compound  symmetry  system  method  result
CuHf₃Pd₂Zn₃  P6̄2m  Zn-site In, doped with 11.1% indium  r²SCAN  unit-cell edge length a 7.181 Å; cell length c 3.362 Å; average bond length at the dopant site (4 nearest neighbors) 2.686 Å; relative change in mean atomic volume 1.444 %
BaBiPt  P6̄m2  -  r²SCAN  unit-cell edge length a 4.736 Å; cell length c 4.838 Å
alpha-NiMoO4  C2/m  Pd substituting for Ni (site 2 of 2), 1 in 4  r²SCAN  unit-cell edge length a 9.736 Å; unit-cell parameter b 8.782 Å; cell length c 7.719 Å; average bond length at the dopant site (6 nearest neighbors) 2.132 Å; relative change in mean atomic volume 3.405 %
Au₆SnZn₈  R3̄  Zn-site Co (6-fold site), substituted fraction x = 1/16  GGA-PBEsol  unit-cell edge length a 7.552 Å; cell length c 15.93 Å; average bond length at the dopant site (6 nearest neighbors) 2.618 Å; relative change in mean atomic volume -0.504 %
alpha-OPb  -  Pb-site Ag, doped with 25% silver  r2SCAN+D3(BJ)  unit-cell edge length a 4.069 Å; cell length c 4.626 Å; average bond length at the dopant site (4 nearest neighbors) 2.125 Å; relative change in mean atomic volume -4.477 %
TiCo6P4  P-6m2  -  r²SCAN  unit-cell edge length a 6.429 Å; cell length c 3.370 Å
YAsTe  Pnma  Sb substituting for Te, 1 in 8  r²SCAN  unit-cell edge length a 18.32 Å; unit-cell parameter b 4.072 Å; cell length c 4.101 Å; average bond length at the dopant site (5 nearest neighbors) 3.136 Å; relative change in mean atomic volume -0.737 %
kesterite-type Cu₂S₄SnZn  -  Sn-site Ca, substituted fraction x = 1/4  r²SCAN  unit-cell edge length a 5.417 Å; cell length c 10.96 Å; average bond length at the dopant site (4 nearest neighbors) 2.646 Å; relative change in mean atomic volume 1.384 %
Y3Ir7Ni2  C2/m  -  r²SCAN  unit-cell edge length a 9.100 Å; unit-cell parameter b 5.254 Å; cell length c 8.935 Å
CaIrSn  -  (100)-oriented slab, thickness ≈ 11 Å, indices referred to the ordered cell  GGA-PBEsol  unit-cell edge length a 4.382 Å; unit-cell parameter b 7.051 Å; mean NN distance 2.713 Å; distance between the outermost atomic planes 9.395 Å
CdSeTe₇Zn₇  P1  Te-site S (site 2 of 7), substituted fraction x = 1/14  r²SCAN  unit-cell edge length a 4.275 Å; unit-cell parameter b 8.249 Å; cell length c 13.35 Å; average bond length at the dopant site (4 nearest neighbors) 2.445 Å; relative change in mean atomic volume -2.239 %
C₃NbTa₅  P3m1  -  r²SCAN  unit-cell edge length a 3.114 Å; cell length c 14.85 Å
NiSi  Pmmn  Si-site Au, substituted fraction x = 1/16  r²SCAN  unit-cell edge length a 3.126 Å; unit-cell parameter b 3.131 Å; cell length c 4.726 Å; average bond length at the dopant site (6 nearest neighbors) 2.552 Å; relative change in mean atomic volume 2.252 %
SSc₂Te₂  Cm  -  r2SCAN+D3(BJ)  unit-cell edge length a 14.53 Å; unit-cell parameter b 3.737 Å; cell length c 10.02 Å; calculated density 4.681 g cm⁻³; mean NN distance 2.709 Å; β angle of the conventional unit cell 100.4 degrees
Ag₂CdO₄  C2/c  Cd-site Hg, substituted fraction x = 1/4  HSE  unit-cell edge length a 5.925 Å; cell length c 9.998 Å; average bond length at the dopant site (8 nearest neighbors) 2.507 Å; relative change in mean atomic volume 0.822 %
NbZn₅Zr₄  P4/mmm  -  r²SCAN  unit-cell edge length a 3.373 Å; cell length c 15.70 Å